{"formula": "ordered Cd0.2Zn0.8O", "sg": "R3m", "case": "(0001)-plane biaxial strain: +2%", "xc": "DFT-HSE06", "minimum optical phonon frequency ω_min at the Γ point (imaginary modes negative) [cm^-1]": 44.88}
{"formula": "Mo2RhAl", "sg": "Pmmm", "xc": "PET-MAD-S 1.6 (machine-learned potential)", "minimum optical phonon frequency ω_min at the Γ point (imaginary modes negative) [cm^-1]": 89.35}
{"formula": "Ba2MgIn3", "sg": "Cm", "case": "(001)-plane biaxial strain: +1.5%", "xc": "SevenNet-l3i5 (machine-learned potential)", "minimum optical phonon frequency ω_min at the Γ point (imaginary modes negative) [cm^-1]": 45.75}
{"formula": "Pb2Ti3O8", "sg": "C2/m", "case": "(010) plane strained biaxially by +1.5%, remaining dimensions unchanged", "xc": "DFT-r2SCAN", "minimum optical phonon frequency ω_min at the Γ point (imaginary modes negative) [cm^-1]": 61.98, "average ε_∞": 5.442, "mean long-wavelength refractive index": 2.333}
{"formula": "Hf2TiCoV4Ge4", "sg": "Amm2", "case": "at p = 10 GPa", "xc": "DFT-PBEsol", "minimum optical phonon frequency ω_min at the Γ point (imaginary modes negative) [cm^-1]": -61.65}
{"formula": "SrMgAg2Si2", "sg": "P-3m1", "xc": "DFT-PBEsol", "minimum optical phonon frequency ω_min at the Γ point (imaginary modes negative) [cm^-1]": 73.36, "phonon-induced electrical resistivity parallel to the basal plane at 300 K [uOhm cm]": 16.77, "c-axis ρ_e-ph at 300 K [uOhm cm]": 30.04, "electron-phonon coupling parameter": 0.392, "electron mean free path at 300 K [nm]": 8.534}
{"formula": "LaAuCo2", "sg": "R3m", "xc": "DFT-HSE06", "remark": "doubtful: it relaxed to a cell whose proportions differ from the given one's by over 8%", "minimum optical phonon frequency ω_min at the Γ point (imaginary modes negative) [cm^-1]": 75.43}
{"formula": "PtTe2", "sg": "P-3m1", "case": "-2.4% biaxial strain in the (0001) plane, other dimensions held", "xc": "DFT-r2SCAN", "minimum optical phonon frequency ω_min at the Γ point (imaginary modes negative) [cm^-1]": 114.6}
{"formula": "Pd2In3", "sg": "P-3m1", "case": "+2% [11-20] uniaxial strain, lateral dimensions fixed", "xc": "HISS", "minimum optical phonon frequency ω_min at the Γ point (imaginary modes negative) [cm^-1]": 86.16}
{"formula": "SrLa2S2H4", "sg": "I4/mmm", "xc": "r²SCAN+D3(BJ)-ATM", "minimum optical phonon frequency ω_min at the Γ point (imaginary modes negative) [cm^-1]": 75.92, "average ε_∞": 5.668, "mean long-wavelength refractive index": 2.381}
{"formula": "Be2Hg2STe3", "sg": "Pmm2", "case": "-1% biaxial strain in the (001) plane", "xc": "vdW-DF2", "minimum optical phonon frequency ω_min at the Γ point (imaginary modes negative) [cm^-1]": -26.97}
{"formula": "Ca2InCuP2", "sg": "P-6m2", "case": "on the lattice of Ca2AuCuP2", "xc": "PET-MAD-S 1.6 (machine-learned potential)", "minimum optical phonon frequency ω_min at the Γ point (imaginary modes negative) [cm^-1]": -95.93}
{"formula": "ScGaZnO4", "sg": "R3m", "case": "(0001)-plane biaxial strain: -0.75%", "xc": "DFT-r2SCAN", "minimum optical phonon frequency ω_min at the Γ point (imaginary modes negative) [cm^-1]": 104.0, "average ε_∞": 4.030, "mean long-wavelength refractive index": 2.007, "extraordinary minus ordinary refractive index": -0.027}
{"formula": "AuGeP2", "sg": "I-42d", "xc": "DFT-PBEsol", "minimum optical phonon frequency ω_min at the Γ point (imaginary modes negative) [cm^-1]": 50.50, "phonon-induced electrical resistivity parallel to the basal plane at 300 K [uOhm cm]": 50.79, "c-axis ρ_e-ph at 300 K [uOhm cm]": 46.59, "electron-phonon coupling parameter": 0.721, "electron mean free path at 300 K [nm]": 4.003}
{"formula": "Rb2MgO2", "sg": "Ibam", "xc": "SevenNet-0 (machine-learned potential)", "minimum optical phonon frequency ω_min at the Γ point (imaginary modes negative) [cm^-1]": 44.53}
{"formula": "Ca3Te2Se", "sg": "Immm", "xc": "vdW-DF2", "minimum optical phonon frequency ω_min at the Γ point (imaginary modes negative) [cm^-1]": 77.59}
{"formula": "CdAl4As4S", "sg": "R3m", "case": "(10-10) plane strained biaxially by +1%, remaining dimensions unchanged", "xc": "DFT-r2SCAN", "minimum optical phonon frequency ω_min at the Γ point (imaginary modes negative) [cm^-1]": 42.88}
{"formula": "NiPtAl2", "sg": "P4/mmm", "case": "uniaxial strain ε = -1.6% along [001]", "xc": "DFT-PBEsol", "minimum optical phonon frequency ω_min at the Γ point (imaginary modes negative) [cm^-1]": 113.9}
{"formula": "Cu2SnS2Se", "sg": "Imm2", "xc": "PET-MAD-S 1.6 (machine-learned potential)", "minimum optical phonon frequency ω_min at the Γ point (imaginary modes negative) [cm^-1]": 64.34, "orientation-averaged phonon thermal conductivity at 300 K [W m-1 K-1]": 3.809, "isotropic average of the lattice thermal conductivity tensor at 300 K in the absence of isotopic disorder [W m-1 K-1]": 3.850}
{"formula": "Mg3PBr3", "sg": "Pm", "xc": "DFT-PBEsol", "minimum optical phonon frequency ω_min at the Γ point (imaginary modes negative) [cm^-1]": 36.76, "average ε_∞": 3.864, "mean long-wavelength refractive index": 1.966}
{"formula": "Mg3N2", "sg": "P63/mmc", "case": "(0001) plane strained biaxially by -2.25%, remaining dimensions unchanged", "xc": "DFT-r2SCAN", "minimum optical phonon frequency ω_min at the Γ point (imaginary modes negative) [cm^-1]": 142.0}
{"formula": "Li5AgCu4", "sg": "Cmmm", "case": "uniaxial strain ε = -2.25% along [100]", "xc": "DFT-HSE06", "minimum optical phonon frequency ω_min at the Γ point (imaginary modes negative) [cm^-1]": 51.58}
{"formula": "hexagonal VSi2", "case": "(11-20)-plane biaxial strain: +2%", "xc": "DFT-HSE06", "minimum optical phonon frequency ω_min at the Γ point (imaginary modes negative) [cm^-1]": 167.4}
{"formula": "InAlPSb", "sg": "P2221", "xc": "DFT-PBEsol", "minimum optical phonon frequency ω_min at the Γ point (imaginary modes negative) [cm^-1]": 45.57}